Simulation summary

reaction TaCl(NH2)⁺(g) → TaCl⁺(g) + NH2(g) by ωB97M-V//ωB97X-D3(BJ) (remark: not checked against measurements; a ground state's spin is unsure) => dissociation energy at 0 K 4.97 eV
β-gallium oxide, lithium replacing gallium, in its lowest form at each charge by DD-r2SCAN (remark: the supercell may bias an open shell's anisotropy; not checked against measurements) => strain derivative of the formation energy in charge state 0 under tensile biaxial strain in the (001) plane -64 meV/%, formation energy change per unit tensile strain under [100] uniaxial stress, defect charge 0 -40 meV/%
Si (Fd-3m), interstitial N at the 90° Shockley partial, Burgers vector 1/6⟨112⟩, line along ⟨110⟩, glide plane (111), core structure: glide set, with the double-period reconstruction, one defect per 15.4 Å of line by r²SCAN (remark: this method missed its lab check) => binding energy to the dislocation (positive = attractive) at a Fermi level 0.07 eV above the VBM 1.71 eV, binding energy to the dislocation (positive = attractive) at a Fermi level 0.59 eV above the VBM 1.70 eV
an isolated pair of neutral He and Lu atoms, lowest electronic state found, relative to the separate atoms by scalar-relativistic Hartree-Fock (remark: not checked against measurements) => potential energy of interaction with the atoms 0.8 Å apart 53.63 eV, potential energy of interaction with the atoms 0.9 Å apart 35.81 eV, potential energy of interaction with the atoms 1 Å apart 24.31 eV, potential energy of interaction with the atoms 1.1 Å apart 16.53 eV, potential energy of interaction with the atoms 1.2 Å apart 11.20 eV, potential energy of interaction with the atoms 1.3 Å apart 7.550 eV
the gas-phase oxidative addition Rh(C2H4)Cp + Si2H6 → Rh(C2H4)(SiH3)2Cp by ωB97M-V//ωB97X-D3(BJ) (remark: this method missed its lab check on transition metals' reaction enthalpies) => H(products) − H(reactants) at 298 K -224.1 kJ/mol, ΔG of reaction at 100 °C and 1 bar -157.6 kJ/mol, ΔG of reaction at 200 °C and 1 bar -139.4 kJ/mol, ΔG of reaction at 300 °C and 1 bar -121.4 kJ/mol, ΔG of reaction at 400 °C and 1 bar -103.5 kJ/mol
Mo(110) surface with adsorbed Mo(cyclo[CCHCHCHCHCH])(C6H6) by rev-vdW-DF2 (remark: this method missed its lab check) => formation energy referenced to solid Mo and gas-phase CH4 and H2 9.31 eV
transition state in the aqueous oxidation of the Si-Si bond of Si(SiH3)2(OH)-SiH3 (a cluster model of silicon) by HOCl, 3 further explicit waters, etchant at 1 mol/L, one-step oxidation; at this point: 2 Si-O bonds form, Si-Si breaks, O-Cl breaks and 2 H transfers by B3LYP-D4/C-PCM => r(Si–Si_leaving) 2.377 Å, imaginary frequency (absolute value) 361 cm^-1, length of the partially formed Si-O bond 1.921 Å, angle θ between the incipient bond and the bond to the leaving group (LG) 83 deg
Cp adsorbed on Si-terminated TiSi(210) (axes b < c < a) by rev-vdW-DF2 => q_Bader(ads) -0.45 e, ΔΦ_ads at an area of 0.97 nm² per adsorbate -0.37 eV, wavenumber of the stiffest harmonic adsorbate mode 3152 cm^-1
reaction Me-amd* → CH3NC(CH3)NCH2* + H* on Al/Co-terminated CoAl(110), Me-amd: N,N'-dimethylacetamidinate by r2SCAN+rVV10//rev-vdW-DF2 (remark: the same calculation in rev-vdW-DF2 missed its lab check; the energy of spin polarization is rev-vdW-DF2's; the program warned about an electronic state; the slab's lower magnetic state isn't used) => forward activation barrier from the adsorbed reactant 0.33 eV
W2C (P-31m), Ti on W's site, rich limits set by the pure elements or spontaneous vacancies, ignoring other compounds by r²SCAN (remark: not checked against measurements) => heat of solution of bulk titanium at the W-rich limit -2.04 eV, heat of solution of bulk titanium at the C-rich limit -2.09 eV
an isolated pair of neutral Be and V atoms, lowest electronic state found, relative to the separate atoms by scalar-relativistic r2SCAN (remark: not checked against measurements) => potential energy of interaction with the atoms 0.3 Å apart 887.1 eV, potential energy of interaction with the atoms 0.35 Å apart 608.2 eV, potential energy of interaction with the atoms 0.4 Å apart 433.1 eV, potential energy of interaction with the atoms 0.45 Å apart 319.1 eV, potential energy of interaction with the atoms 0.5 Å apart 241.6 eV
α-alumina, silicon–carbon defect pair (Si(Al)–C(O)), charge -1, atom: Si with 1 C at 1.72 Å and 5 O at 1.80 to 2.06 Å, part of the defect by PBEsol ΔSCF on r2SCAN geometries (remark: such values missed their lab check; the frozen core may make Si's shifts 10 to 20% too large) => Si 2p core-level shift with respect to Si_Al in the +1 charge state -2.35 eV
5-layer WS2 with AbA BaB AbA BaB AbA stacking, sites lettered from the bottom, anions in capitals by optB86b-vdW (remark: not checked against measurements) => VBM relative to the vacuum level above -5.345 eV, E_CBM − E_vac (top side) -4.252 eV
native oxide of molybdenum, modeled as amorphous MoO3 with 4.1 OH per nm², reaction Hf(NMe2)4 → Hf(NMe2)3* + NMe2* (Hf(NMe2)4 = tetrakis(dimethylamido)hafnium) at a full inhibitor layer of butanethiol (bound by BuSH + OH* → C4H9S* + H2O; 4.1 per nm²), 1.46 nm² cell, gas at 10 Pa by transition-state theory on r2SCAN+rVV10 (remark: not checked against measurements; a lower path may exist; a surface atom is drawn up, over an unknown barrier; from a constrained structure, not a true saddle; includes a rearrangement of the surface; one patch of a glass that a learned potential made; the constraint may raise the top; the top lies beyond the product, and no barrier on the way was located; with estimated vibrations) => log10 of the prefactor of the reaction from the adsorbed state in s⁻¹ at 250 °C 9.9
tetragonal perovskite barium titanate, iron replacing barium by r²SCAN (remark: the perfect host is probably unstable at 0 K) => QTAIM charge of the Fe atom with the defect in the +2 charge state 1.80 e, QTAIM charge of the Fe atom with the defect in the +1 charge state 1.54 e, QTAIM charge of the Fe atom with the defect in the 0 charge state 1.36 e
tricarbonyl(2,3-dimethylbutadiene)ruthenium adsorbed on β-Si3N4(0001) with 6.0 NH2 and 6.0 NH per nm², coverage 0.67 per nm², intact by r2SCAN+rVV10 => total Bader charge summed over the adsorbate atoms, net of nuclear charge -0.02 e, ΔE_vac on adsorption 0.19 eV